First-principles data

With GGA-PBEsol, we obtain for zinc-blende aluminum monophosphide (F-43m) ([110]–[001] shear strain: +1.2%) a longitudinal wave speed cL in a polycrystal of 7.932 km s⁻¹, a transverse elastic wave velocity in the polycrystal of 4.423 km s⁻¹ and a Debye temperature derived from elastic moduli of 536.2 K. In the lab, unstrained AlP (F-43m) shows a Debye temperature of 687 K (300 K).

Calculations on thallium bismuth ditelluride (TlBiTe2) (R-3m) with GGA-PBEsol yield a calculated bandgap energy of 0.2 eV.